DFT results

Hf-doped rocksalt GaN with Hf on 6.25% of cation sites and charge-compensating cation vacancies on 2.08% (zero stress, one Ga₄₄Hf₃N₄₈ special quasirandom structure (SQS)) was studied in r²SCAN+rVV10 (remark: this method missed its lab check), where its relative energy (wurtzite phase = 0) equals 718.0 meV per formula unit. Within HSE06 on r²SCAN+rVV10 geometries, layered hexagonal (held flat) GaN with Zn on 8.33% of the cation sites and Nb on 4.17% of the cation sites (stress-free, one quasi-random Ga42Zn4Nb2N48 cell) (remark: not checked against measurements) is found to have a relative energy (wurtzite phase = 0) of 413.2 meV per formula unit. planar layered-hexagonal GaN, constrained flat (fully relaxed cell) was studied in PBEsol (remark: not checked against measurements), where its relative energy (wurtzite phase = 0) equals 468.1 meV per formula unit. cubic zinc-blende Al₀.₇₅Sc₀.₂₅N with 2.08% of the cations substituted by Gd (zero stress, one Al₃₅Sc₁₂GdN₄₈ special quasirandom structure (SQS)) was studied in HSE06 on r²SCAN+rVV10 geometries (remark: not checked against measurements), where its relative energy (wurtzite phase = 0) equals 111.7 meV per formula unit. Within LDA, Ca/Ta co-doped rocksalt GaN with 8.33% Ca and 4.17% Ta on the cation sites (zero stress, one Ga₄₂Ca₄Ta₂N₄₈ special quasirandom structure (SQS)) (remark: the same calculation in r2SCAN+rVV10 missed its lab check) is found to have a relative energy (wurtzite phase = 0) of 652.3 meV per formula unit. layered hexagonal (held flat) GaN with Ca on 4.17% of the cation sites and Si on 4.17% of the cation sites (stress-free, one quasi-random Ga44Ca2Si2N48 cell) was studied in LDA (remark: not checked against measurements), where its relative energy (wurtzite phase = 0) equals 459.5 meV per formula unit. Er-doped rocksalt GaN with 16.7% of the cation sites substituted (zero stress, one Ga₄₀Er₈N₄₈ special quasirandom structure (SQS)) was studied in PBEsol (remark: the same calculation in r2SCAN+rVV10 missed its lab check), where its relative energy (wurtzite phase = 0) equals 598.7 meV per formula unit. layered hexagonal (held flat) Al0.75Sc0.25N with Gd on 8.33% of the cation sites (stress-free, one quasi-random Al32Sc12Gd4N48 cell) was studied in LDA (remark: not checked against measurements), where its relative energy (wurtzite phase = 0) equals 95.4 meV per formula unit. Within HSE06 on r²SCAN+rVV10 geometries, cubic zinc-blende Al₀.₈₃Sc₀.₁₇N with 8.33% of the cations substituted by Y (zero stress, one Al₃₆Sc₈Y₄N₄₈ special quasirandom structure (SQS)) (remark: not checked against measurements) is found to have a relative energy (wurtzite phase = 0) of 94.5 meV per formula unit. Within r²SCAN+rVV10, calcium and titanium co-doped GaN, hexagonal BN-like polymorph with planarity enforced, 25% and 25% of cation sites respectively (zero stress, one Ga₂₄Ca₁₂Ti₁₂N₄₈ special quasirandom structure (SQS)) (remark: not checked against measurements) is found to have a relative energy (wurtzite phase = 0) of 190.7 meV per formula unit. calcium and tantalum co-doped GaN, hexagonal BN-like polymorph with planarity enforced, 33.3% and 16.7% of cation sites respectively (zero stress, one Ga₂₄Ca₁₆Ta₈N₄₈ special quasirandom structure (SQS)) was studied in HSE06 on r²SCAN+rVV10 geometries (remark: not checked against measurements), where its relative energy (wurtzite phase = 0) equals 123.6 meV per formula unit. Within HSE06 on r²SCAN+rVV10 geometries, Ca/Ta co-doped rocksalt AlN with 33.3% Ca and 16.7% Ta on the cation sites (zero stress, one Al₂₄Ca₁₆Ta₈N₄₈ special quasirandom structure (SQS)) (remark: the same calculation in r2SCAN+rVV10 missed its lab check) is found to have a relative energy (wurtzite phase = 0) of 71.6 meV per formula unit. Within r2SCAN, layered hexagonal (held flat) Al0.75Sc0.25N with Zn on 12.5% of the cation sites and compensating vacancies on 4.17% of the N sites (stress-free, one quasi-random Al30Sc12Zn6N46 cell) (remark: not checked against measurements) is found to have a relative energy (wurtzite phase = 0) of 87.1 meV per formula unit. cubic zinc-blende AlN with 25% of the cations substituted by B (zero stress, one Al₃₆B₁₂N₄₈ special quasirandom structure (SQS)) was studied in PBEsol (remark: not checked against measurements), where its relative energy (wurtzite phase = 0) equals 8.3 meV per formula unit. h-BN-like bulk AlN (layers kept flat) with 16.7 cat.% Y filling consecutive basal planes one at a time (σ = 0, Al₄₀Y₈N₄₈ supercell) was studied in PBEsol (remark: not checked against measurements), where its relative energy (wurtzite phase = 0) equals 193.5 meV per formula unit. GaN in the flat-layer P6_3/mmc-type hexagonal structure (planarity imposed), 4.17% of cation sites occupied by B (zero stress, one Ga₄₆B₂N₄₈ special quasirandom structure (SQS)) was studied in r²SCAN+rVV10 (remark: not checked against measurements), where its relative energy (wurtzite phase = 0) equals 472.4 meV per formula unit.